ordered Hg0.5Zn0.5Se in No. 115 by r2SCAN+rVV10 (remark: without LO-TO splitting) => highest zone-center phonon 206 cm-1
Sr4Zr4O11 in No. 6, at 300 K by r2SCAN => frequency below which heat is carried in 100 nm grains (50%) 76 cm-1, frequency below which heat is carried in 100 nm grains (90%) 387 cm-1